Computed values

Ge5SiAsP5, sheet / DFT (PBEsol) (remark: doubtful) / electron affinity (EA): 4.05 eV